Calculated properties

IrPd2PtSi4 (Pm) was studied in DFT (LDA), where its density of states within about 0.2 eV of the Fermi level equals 0.227 states/eV per atom.